Simulation summary

r2SCAN+U run on Ca5V3O12 (#62) finished: net magnetization = 0.05 μB per atom
r2SCAN+rVV10 run on Na2AgInI6 (R3) finished: Ag–I nearest-neighbor distance = 2.76 Å, In–I nearest-neighbor distance = 2.87 Å, Na–I nearest-neighbor distance = 3.09 Å
r2SCAN+rVV10 shifted to the HSE06 gap run on PbO (Aem2) finished: refractive index n (λ → ∞) = 2.56, high-frequency relative permittivity = 6.54, n at 589 nm = 2.77, Δn (long-wavelength limit) = 0.158, optical birefringence at 589 nm = 0.248, reciprocal dispersive power = 8.3; vs experiment: PbO (massicot, Pbcm): size of the birefringence = 0.2; PbO (phase not stated): refractive index = 2.51 (at 590 nm)
r2SCAN run on RaPa4O10 (#139) finished: ΔHf = -3.76 eV per atom
r2SCAN+rVV10 run on C19H18N2 (#2) finished: ΔHf = -0.02 eV per atom
r2SCAN run on K3LiZn2F9 (#164) finished: volume-normalised absorption cross-section of a small spherical particle in water over 400–700 nm = 2.1 μm²/μm³, volume-normalised absorption cross-section of a small spherical particle in water over 700–1350 nm = 17 μm²/μm³
r2SCAN run on Sc2GaAs (#63) finished: plasma energy ħω_p = 2.83 eV, rms Fermi velocity ⟨v_F²⟩^(1/2) = 3.74 ×10⁵ m/s, product of resistivity and mean free path = 25.6 ×10⁻¹⁶ Ω m², ωp,min = 1.50 eV, maximum plasma frequency = 3.45 eV, electrical resistivity times electron mean free path (ρ·λ) for transport along the best axis = 17.9 ×10⁻¹⁶ Ω m²
r2SCAN run on NaReO2F2 (#63) finished: EFG tensor eigenvalue Vzz for Na = 0.85 ×10²¹ V/m², ηQ(Na) = 0.52, modulus of the sodium nuclear quadrupole coupling e²Qq/h = 2.13 MHz, Na NQR frequency ν_NQR (highest line) = 1.11 MHz, EFG tensor eigenvalue Vzz for Re = -15.6 ×10²¹ V/m², ηQ(Re) = 0.26
r2SCAN+rVV10 run on ZnIn2Se3S (#1) finished: shear modulus = 20.3 GPa, modulus of elasticity in tension = 52.0 GPa, Poisson's ratio (μ) = 0.28, density = 5.14 g/cm³, bulk modulus = 39.0 GPa, universal anisotropy = 1.3
r2SCAN run on PdAuIn4 (#123) finished: unscreened Drude ħω_p = 7.57 eV, smallest eigenvalue of the unscreened plasma frequency tensor = 7.41 eV, energy of the lowest-lying plasmon = 11.13 eV, quasi-static Q_LSPR (−ε1/ε2) at 633 nm = 0.39, fraction of incident sunlight absorbed by an opaque specimen = 24 %, daylight transmission at 10 nm thickness = 20 %
r2SCAN run on Ti4Ni2C (#227) finished: EFG tensor eigenvalue Vzz for Ni = -0.14 ×10²¹ V/m², ηQ(Ni) = 0.00, modulus of the nickel nuclear quadrupole coupling e²Qq/h = 0.529 MHz, Ni NQR frequency ν_NQR (highest line) = 0.265 MHz, EFG tensor eigenvalue Vzz for C = 0.02 ×10²¹ V/m²
r2SCAN run on Hf3V8Al (#160) finished: ⟨q_Bader⟩(Hf) = 1.02 e, ⟨q_Bader⟩(V) = -0.34 e, ⟨q_Bader⟩(Al) = -0.35 e
r2SCAN with spin–orbit coupling run on CuS3I (#1) finished: valence-band spin splitting = 44 meV, spin-splitting coefficient αVB = 0.19 eV Å, conduction-electron spin splitting = 15 meV
r2SCAN run on MgCu4Au (#216) finished: plasma energy ħω_p = 6.29 eV, rms Fermi velocity ⟨v_F²⟩^(1/2) = 8.07 ×10⁵ m/s, product of resistivity and mean free path = 10.8 ×10⁻¹⁶ Ω m²
r2SCAN+rVV10 run on Sn2GeTe3 (#164) finished: energy above the ground-state hull = 21 meV atom⁻¹, energy of cohesion = 3.27 eV per atom, density = 6.46 g/cm³, ΔEf with SOC = -0.180 eV per atom
r2SCAN+U run on La2ZnVO6 (#14) finished: electron DOS effective mass = 11 mₑ, effective conduction band density of states (300 K) = 9.7e+20 cm^-3, energy separation to the next conduction band of the same spin = 0.00 eV, effective mass of holes = 10 mₑ, density-of-states mass md* for holes = 10 mₑ, valence band effective density of states Nv at room temperature = 8.5e+20 cm^-3
HSE06 run on Y2GeCl2 (P-3m1) finished: calculated direct band gap = 0.99 eV, calculated band gap in the presence of spin-orbit coupling = 0.40 eV
r2SCAN+rVV10 run on Rb6ICl5 (#12) finished: Rb–Cl nearest-neighbor distance = 3.18 Å, Rb–I nearest-neighbor distance = 3.51 Å
r2SCAN run on YCuAl (#189) (remark: metallic, and in good metals electrons carry most of the heat) finished: electronic thermal conductivity κe at room temperature estimated using the Wiedemann-Franz law = 23 W/m-K, K/G = 1.87, longitudinal speed of sound = 5.37 km/s, vt = 3.00 km/s, mean sound velocity vm = 3.34 km/s, θD = 372 K, theoretical minimum κL = 0.89 W/m-K
r2SCAN run on Ba6Rh2Ag (P-31m) finished: ρλ figure of merit along the worst transport axis = 48.3 ×10⁻¹⁶ Ω m², transport spin polarization Pt = -12 %
r2SCAN run on Y3CoGa3Sn2 (#189) finished: net magnetization = 0.07 μB per atom
r2SCAN+rVV10 run on ordered RbI0.375Br0.125Cl0.5 (#166) finished: ⟨q_Bader⟩(Rb) = 0.84 e, ⟨q_Bader⟩(I) = -0.81 e, ⟨q_Bader⟩(Br) = -0.85 e, ⟨q_Bader⟩(Cl) = -0.86 e
r2SCAN+rVV10 run on C17H18O3 (#2) finished: me* = 9.40 mₑ
r2SCAN+rVV10 run on C10H20N4O4S (#2) finished: hole effective mass along the a axis = 2.8 mₑ